compound; symmetry; case; theory; remark; surface formation energy [J m⁻²]
SnWV(110) surface; I4/mmm, #139; 4.5 Å thick film; PET-OMat-S (machine-learned potential); -; 1.73
Sc3GaN4; C2/m; (010) surface, 7.8 Å film; r2SCAN; -; 2.76
YGe3(110) surface; Cmcm, #63; 11.8 Å thick film; HSE06; doubtful: it includes the strain energy of another functional's geometry; 1.14
HfCu2Se2Te(110) surface; C2/m, #12; 3.8 Å thick film; optB88-vdW; doubtful: it includes the strain energy of another functional's geometry; 0.49
ZrZn2F8(110) surface; C2/m, #12; 11.2 Å thick film; rSCAN; doubtful: it includes the strain energy of another functional's geometry; 0.85
Cu3Al4; R3m; (11-20) surface, 4.1 Å film; PBEsol; doubtful: the cells may differ in a second way, such as a distortion that only some of them made, so their differences needn't come from the stated change; 1.31
Hg2Cd3S2Te3(010) surface; Cm, #8; 6.6 Å thick film; r2SCAN; -; 0.26
ZnAg4Sc5(110) surface; P4/mmm, #123; 9.5 Å thick film; PET-OMAD-S (machine-learned potential); -; 1.21
C14 Os2Ce(10-10) surface; -; 13.8 Å thick film; r2SCAN; -; 2.17
ZnNiHf2N(101) surface; P4/nmm, #129; 13.0 Å thick film; r2SCAN; -; 1.90
ScRbGeCl6(11-20) surface; P312, #149; 10.0 Å thick film; PET-OMat-S+D3(BJ) (machine-learned potential); -; 0.24
Nb2In5; P4/mbm; (100) surface, 10.0 Å film; HSE06; doubtful: it includes the strain energy of another functional's geometry; 1.42
Sc3Pt2Ag3; P-62m; (10-10) surface, 18.8 Å film; rev-vdW-DF2; doubtful: it includes the strain energy of another functional's geometry; 1.89
SnIn2Ag2(101) surface; P4/mbm, #127; 9.1 Å thick film; PBEsol; -; 0.54
CuSiAsS(11-20) surface; R3m, #160; 9.4 Å thick film; PET-OMAD-S (machine-learned potential); -; 0.59
InZn2Ba4(0001) surface; R-3m, #166; 9.3 Å thick film; HSE06; doubtful: it includes the strain energy of another functional's geometry; 0.24
InSb2Se(010) surface; P-1, #2; 13.9 Å thick film; MS-PBEl; doubtful: it includes the strain energy of another functional's geometry; 0.00
Ni3Si4; R-3m; (11-20) surface, 9.0 Å film; MACE-MPA-0 (machine-learned potential); -; 1.59
In3Mg2(0001) surface; R-3m, #166; 12.2 Å thick film; LDA; doubtful: it includes the strain energy of another functional's geometry; 0.70
LaCaPTe(11-20) surface; R3m, #160; 10.8 Å thick film; r2SCAN+SOC; doubtful: it includes the strain energy of another functional's geometry; 0.95
PdMnS2(10-10) surface; R-3m, #166; 4.5 Å thick film; HSE06; doubtful: it includes the strain energy of another functional's geometry; 0.72
YHOS; P21/m; (010) surface, 3.9 Å film; r2SCAN+D3(BJ)-ATM; -; 0.73
Zr2NaAsTe2(11-20) surface; R-3m, #166; 5.9 Å thick film; r2SCAN+SOC; doubtful: it includes the strain energy of another functional's geometry; 0.81
In2Pt5(110) surface; Cccm, #66; 11.9 Å thick film; r2SCAN+SOC; doubtful: it includes the strain energy of another functional's geometry; 1.34